DFT results

monoclinic Nb6C5 / optB88-vdW//rev-vdW-DF2 (remark: not checked against measurements) / enthalpy of formation at 298 K (harmonic approximation) -0.680 eV per atom
Cl⁻ + ZrCl2 dissociation channel of isolated ZrCl3⁻ / ωB97M-V//ωB97X-D3(BJ) (remark: not checked against measurements; a ground state's spin is unsure) / ΔE_diss(0 K) 3.10 eV
clean RuAl(110) surface, surface Ru atom (bonded to H, 6 Al and 4 Ru, and to P of the adsorbate; 0.1 Å above the adsorbate-free surface's top heavy atom; one of 2 alike) beside reacted PH3 (split into HP (on Ru) and 2 × H (on Ru)), coverage 1.00 per nm² / PBEsol ΔSCF on r²SCAN+rVV10 geometries (remark: its lab check passed, but had no case like this; its calibration, in a metal, may not carry over; other products may be lower) / Ru 3d5/2 core-level binding energy relative to E_F (calibrated against one experimental peak) 279.17 eV
the reaction WO(CH3)Cl3* → WOCl3* + CH3* on W(110) / optB88-vdW//rev-vdW-DF2 (remark: the same calculation in rev-vdW-DF2 missed its lab check; no saddle, as the path falls straight to the products; further bonds break past the saddle) / maximum energy along the proposed reaction path, relative to the adsorbed reactant 0.23 eV
aqueous cleavage of the Ga-N bond of [Ga(OH)3-NH2]⁻ (a cluster model of GaN in an alkali) by H2O2 (keeping its O-O bond), 3 further explicit waters, etchant at 1 mol/L, a path on which the metal first binds the new group / PBE0-D3(BJ)/SMD//B3LYP-D4 (remark: this method missed its lab check; the metal has fewer neighbors than in many solids, so may react far more easily than its film; the metal may hold too few waters; ωB97M-V's barriers on metals are below measured ones) / effective activation Gibbs energy at 25 °C (maximum rise above the lowest preceding minimum, reactants included) 27.1 kJ/mol / per-bond log10 TST rate (rate in s⁻¹) for 1 M etchant at T = 25 °C 8.0
methylated silica glass (SiCOH) with three Si atoms for every two methyl groups (simulation cell Si27C18O45H54), reaction Si-O + HBr → Si-Br + H-O of one molecule with one Si-O bond, at one 1.62 Å bond picked as typical, with the attacked Si bonded to 3 O and 1 C, and the leaving O to 2 Si at an angle of 150° to the bond / rev-vdW-DF2 on r²SCAN+rVV10 geometries (remark: barely checked against measurements; the glass is a bond-switching model; probably about 0.2 eV too low, to judge by coupled cluster on molecules) / barrier height ΔE‡ relative to the infinitely separated molecule and glass 1.28 eV / E_act with respect to the molecule's most favorable state next to the bond 1.48 eV
In [I4/mmm], slip by [100] on (011) / RPBE on r²SCAN geometries (remark: not checked against measurements) / unstable stacking-fault energy, relaxed only along the normal 58.6 mJ/m²
gas-phase dissociation WEtF5⁺ → WEtF4 + F⁺ / ωB97M-V//ωB97X-D3(BJ) (remark: not checked against measurements) / ΔE_diss(0 K) 11.90 eV
a-InGaZnO (In:Ga:Zn = 1:1:4), Ga atom (with a share of the trapped electrons; neighbours O at 1.84, 1.86 and 1.90 Å; nearest metal Zn at 2.51 Å; 1.63 Å from the defect) at an O vacancy (charge 0; the missing O was bonded to 1 Ga and 2 Zn; nearest metals Zn at 1.5 Å, Ga at 1.6 Å, Zn at 1.8 Å, Zn at 3.4 Å and In at 3.6 Å) / LAK on r²SCAN geometries (remark: such values missed their lab check; a learned potential made the glass) / quadrupole interaction constant C_Q of the ⁷¹Ga nucleus 14.7 MHz / quadrupolar asymmetry 0.87
Ge–F bond-breaking reaction of Ge(OH)3-F with water in the aqueous phase, 3 further explicit waters, in pure water, associative path / ωB97M-V/SMD//B3LYP-D4 (remark: this method missed its lab check) / ΔG of the reactant complex vs. separated reactants (25 °C) 11.7 kJ/mol / Gibbs free energy change at 25 °C from the separated reactants to transition state 1 (Ge-O bond-forming step) 18.3 kJ/mol / G_rel of the 1st intermediate (adduct, T = 25 °C, referenced to separated reactants) 1.0 kJ/mol / G_rel of intermediate 2 (adduct, 25 °C, reference: reactants at infinite separation) 18.5 kJ/mol / TS3 free energy vs. free reactants (Ge-F bond rupture, 25 °C) 40.3 kJ/mol / free energy of the product complex with respect to the isolated reactants at 25 °C 21.1 kJ/mol
elemental silicon-I, interstitial Ti atom, charge +1, 3 unpaired electrons, no free-carrier scattering / PBEsol (partly with r²SCAN force constants) + T-matrix and Boltzmann transport (remark: the same calculation in r2SCAN missed its lab check on dopants that give free carriers; leaves out scattering by the defect's spin or reorientation) / n_defect for a 10% reduction in κ_L at 300 K 1.4e+19 per cm³ / n_defect for a 50% reduction in κ_L at 300 K 2.1e+20 per cm³
YAl2 [Fd-3m, No. 227] / RPBE (remark: not checked against measurements) / Schottky defect formation energy per formula unit, non-interacting defects 4.65 eV / formation energy of a well-separated antisite pair 3.35 eV / Al Frenkel pair formation energy for well-separated defects 5.11 eV / Y Frenkel pair formation energy for well-separated defects 7.60 eV
gas-phase ion-pair formation e⁻ + SiCl2(NMe3) → SiCl2⁻ + NMe3⁺ + e⁻ / PBE0-D3(BJ)//ωB97X-D3(BJ) (remark: not checked against measurements) / E_th (thermochemical, 0 K) 7.47 eV
AlPd2Sr2 [Fdd2, No. 43], r2SCAN structure, axes c < a < b / r²SCAN + Boltzmann transport with a constant mean free path (remark: not checked against measurements) / orbital MR (B ⊥ I, Bλ = 100 T nm, three-axis average) 3.1 % / orbital MR (B ⊥ I, Bλ = 1000 T nm, three-axis average) 75 % / orbital Δρ_∥/ρ_0 averaged over three axes at Bℓ = 100 T·nm 1.1 % / orbital Δρ_∥/ρ_0 averaged over three axes at Bℓ = 1000 T·nm 17 %
4H-carborundum, interstitial Ti atom / DD-RSH-CAM (remark: a lower state may be missing; this method missed its lab check on levels) / zero-phonon line for hole capture in charge state +1 2.08 eV / lattice relaxation energy for hole capture by the +1 charge state 0.32 eV / average phonon energy for hole capture in charge state +1 92 meV / lower bound on the electron–phonon coupling strength (Huang–Rhys S) for hole capture at defect charge +1 3.5 / classical NMP hole-capture barrier (initial charge state +1) 2.37 eV / peak emission energy E_em for hole capture at charge +1 (if radiative) 1.75 eV
Ge dangling bond (backed by three Si) with added H near the interface of SiO2 on relaxed Si0.75Ge0.25(001), 0.6 Å into the Si0.75Ge0.25 from interface 2 / HISS (remark: one site in one model; shallow levels aren't counted; a lower structure may be missing) / charge state with the lowest formation energy at every Fermi level in the Si0.75Ge0.25 gap 0.00 e
clean TiN(100) surface, butylsilane adsorbed, 1.16 nm² cell / r²SCAN+rVV10 / shortest distance from the molecule's Si to the surface's N 1.76 Å / shortest distance from the molecule's H to the surface's Ti 1.92 Å / maximum Si-H bond elongation upon adsorption 12 % / q_Bader of the adsorbed molecule 0.10 e
gaseous Pd(PF3)2, name: bis(trifluorophosphine)palladium / ωB97M-V//ωB97X-D3(BJ) (remark: not checked against measurements) / ionisation energy (vertical) 9.20 eV / IE_ad 8.34 eV / EA_vert 0.37 eV / adiabatic electron affinity (AEA) 0.68 eV / VDE of the anion 0.99 eV
the reaction Mo(NH2)(HF)F3* → Mo(NH2)F3* + HF* on Mo/N-terminated β-Mo2N(001) / r²SCAN+rVV10//rev-vdW-DF2 (remark: the same calculation in rev-vdW-DF2 missed its lab check; may include the slab's own magnetism) / transition-state energy relative to the adsorbed reactant 0.21 eV
gaseous Mo(NMe2)2, name: bis(dimethylamido)molybdenum / ωB97X-D3(BJ) / center–ligand internuclear distance R(Mo–N) 1.968 Å / N–Mo–N angle 140 degrees
zinc-blende GeSi, W atom occupying a Ge lattice site, ordered model, neutral, 2 unpaired electrons / HSE06 hybrid DFT (remark: from a small supercell, whose images affect the defect strongly) / isotropic on-site force constant of W 16.4 eV/Å²
amorphous InGaZnO4 (cooled at 3 K/ps), Zn atom (bonded to 4 O; 3.28 Å from the defect) at interstitial H (charge -1; as a hydroxyl; nearest metals Ga at 2.4 Å, In at 2.5 Å, In at 2.8 Å, In at 3.2 Å and Zn at 3.3 Å) / LAK on r²SCAN geometries (remark: such values missed their lab check; a learned potential made the glass; it may ionize in a larger cell; metals trap two of the electrons, and in HSE06 such forms are almost never as stable as charge +1; includes a lasting rearrangement of the glass) / ⁶⁷Zn quadrupole coupling constant (C_Q) -26.8 MHz
hydrogenated amorphous silicon carbide (SiC:H) with 42% H (modelled as Si40C44H60), reaction Si-CH3 + HF → Si-F + CH4 of one molecule with one Si-CH3 bond, lowest found in a search over such bonds / r²SCAN on r²SCAN+rVV10 geometries (remark: the same calculation in r2SCAN+rVV10 missed its lab check on reaction energies; the glass is a bond-switching model) / E_products − E_reactants (free molecule and empty glass as reactants, byproduct removed to the gas phase) -2.02 eV
amorphous AlOF, ligand transfer F* + AlCl(CH3)2 → Cl* + AlF(CH3)2, which hands Cl to a top Al atom (originally bonded to 4 F and 2 O), 1.39 nm² cell / r²SCAN+rVV10 (remark: one site of one small amorphous model; the starting site has a lower form) / zero-point vibrational energy correction to the barrier from the adsorbed state -0.02 eV / ZPVE correction to the saddle-point energy relative to isolated reactants 0.04 eV / change in zero-point energy on adsorption, before reaction 0.05 eV / ΔZPE of reaction (separated reactants → separated products) 0.00 eV
beta-gallia, interstitial Li atom, with the pure elements as reservoirs / HSE06 hybrid DFT (remark: a lower state may be missing; not checked against measurements) / defect formation energy E^f for a mid-gap Fermi level -1.72 eV / preferred defect charge q with the electron chemical potential at mid-gap 1 e / formation energy in the +1 charge state with the Fermi level at the valence band maximum -3.83 eV
bare Ru(0001), reaction [C4H10O3P]H* + Hf(MeCp)2Me(OMe) → [C4H10O3P]Hf(MeCp)2(OMe)* + CH4 (Hf(MeCp)2Me(OMe) = methoxo(methyl)bis(methylcyclopentadienyl)hafnium) at a full inhibitor layer of butylphosphonic acid (bound by BuPO3H2 → PC4H10O3* + ½ H2; 5.7 per nm²), 1.57 nm² cell, gas at 10 Pa / transition-state theory on optB88-vdW//r²SCAN+rVV10 (remark: not checked against measurements; from a constrained structure, not a true saddle; its electronic state is in doubt; the final products' energy is unknown; the reference layer relaxed to a lower form; with estimated vibrations) / log10 of the site-normalized net reaction rate in s⁻¹ at 150 °C, with competing channels neglected -70.6 / log10 of the site-normalized net reaction rate in s⁻¹ at 250 °C, with competing channels neglected -58.0 / log10 of the site-normalized net reaction rate in s⁻¹ at 350 °C, with competing channels neglected -49.4
bare Pt(111) slab, Ru atom (in O3Ru; bonded to 3 O, and to Pt of the surface) of the adsorbed product of the step RuO4 → RuO3* + O*, coverage 0.94 per nm² / RPBE ΔSCF on r²SCAN+rVV10 geometries (remark: its lab check passed, but had no case like this; the program warned about the relaxation's electronic state; its calibration, in a metal, may not carry over; the product may have lower forms; less sure for a transition metal in a compound) / Ru 3d5/2 core-level binding energy relative to E_F (calibrated against one experimental peak) 282.06 eV
gas-phase reaction V(NEtMe)4 + NH3 → V(NH2)(NEtMe)3 + HNEtMe / transition-state theory on PBE0-D3(BJ) (remark: not checked against measurements; the barrier from the reactants' complex may be much higher) / log10 of the rate per molecule in s⁻¹ at a co-reactant partial pressure of 100 Pa and 200 °C -6.5 / log10 of the rate per molecule in s⁻¹ at a co-reactant partial pressure of 100 Pa and 300 °C -5.2 / log10 of the rate per molecule in s⁻¹ at a co-reactant partial pressure of 100 Pa and 400 °C -4.2
an isolated pair of neutral Na and Mo atoms, lowest electronic state found, relative to the separate atoms / scalar-relativistic CCSD(T) (remark: not checked against measurements) / two-body interaction energy at 1.2 Å separation 38.70 eV / two-body interaction energy at 1.3 Å separation 26.21 eV / two-body interaction energy at 1.4 Å separation 17.83 eV / two-body interaction energy at 1.5 Å separation 12.32 eV / two-body interaction energy at 1.6 Å separation 8.545 eV
α-quartz silicon dioxide [P3221, No. 154], Cu atom occupying a Si lattice site, net spin 2 μB at charge -1 and 1 μB at charge -2 / DD-r²SCAN (remark: such values missed their lab check) / E_em for electron capture at q = -1 (vertical, if radiative) 3.55 eV / vertical photoionisation energy for electron release from charge state -2 5.99 eV / photon energy of vertical emission on hole capture at charge -2, if radiative 4.59 eV / vertical optical ionization energy, hole to the valence band, initial charge state -1 7.03 eV
NH(ads) → H(ads) + N(ads) on γ-TiAl(110) (Al-terminated) / rev-vdW-DF2 (remark: not checked against measurements) / energy change of the surface reaction, each species adsorbed on its own -0.74 eV
the gas-phase dissociative ionization e⁻ + SeCl(NMe2) → SeCl⁺ + NMe2 + 2 e⁻ / r²SCAN-D4//ωB97X-D3(BJ) (remark: not checked against measurements) / E_th (thermochemical, 0 K) 11.42 eV